Calculated properties

Formula & Symmetry & System & Functional & Result \\
\hline
ZnMg5O6 & C2/m & (100) surface, 12.7 Å film & DFT (PBEsol) & surface energy 0.98 J/m2 \\
MoWTe4 & P-6m2 & Ta replacing W (Ta(W)), 1 in 4 & rev-vdW-DF2 & lattice constant a 3.559 Å; lattice constant c 13.93 Å; mean distance from the doped site to its 6 nearest neighbours 2.774 Å; change in volume per atom 0.209 % \\